A Li_i center in indium monoarsenide (charge +1) was studied in PBEsol (remark: the host's gap nearly or wholly closes in this functional), where its diagonal element of the isotropic on-site force-constant matrix of Li equals 2.0 eV/Å². A Li_Mg center in magnesium monoxide (charge -1) was studied in r²SCAN, where its diagonal element of the isotropic on-site force-constant matrix of Li equals 3.9 eV/Å². Within PBEsol, a Li_i center in β-trisilicon tetranitride (charge +1) (remark: rough, as an atom is too loosely held to be harmonic) is found to have an on-site IFC of Li (softest axis) of 0.6 eV/Å², an intermediate principal on-site spring constant k_mid of lithium of 2.1 eV/Å² and an on-site force constant of Li along the stiffest direction of 2.1 eV/Å². A Li_Ga center in IGZO in R3m, rhombohedral (ordered model, charge -2) was studied in PBEsol (remark: its small supercell probably lowers the symmetry), where its on-site IFC of Li (softest axis) equals 2.8 eV/Å², its intermediate principal on-site spring constant k_mid of lithium equals 4.5 eV/Å² and its on-site force constant of Li along the stiffest direction equals 4.6 eV/Å². Within r²SCAN, Li on Si's site in 4H-SiC in P63mc (4H polytype, quasi-cubic (k) Si site, charge -3) is found to have an on-site IFC of Li (softest axis) of 6.6 eV/Å², an intermediate principal on-site spring constant k_mid of lithium of 7.4 eV/Å² and an on-site force constant of Li along the stiffest direction of 7.4 eV/Å². A Li_In center in bixbyite diindium trioxide (C2-symmetric In site, charge -2) was studied in HSE06 (remark: rough, as an atom is too loosely held to be harmonic), where its on-site IFC of Li (softest axis) equals 1.4 eV/Å², its intermediate principal on-site spring constant k_mid of lithium equals 2.2 eV/Å² and its on-site force constant of Li along the stiffest direction equals 2.7 eV/Å². Within r²SCAN, a Li_i center in gallium monoarsenide (charge +1) is found to have a diagonal element of the isotropic on-site force-constant matrix of Li of 3.3 eV/Å².